DFT-PBE gives gamma-Au$_5$Zn$_8$ (space group I$\bar{4}$3m) (remark: doubtful) an average DOS within approximately ±0.4 eV of the Fermi level of 0.206 states/eV per atom.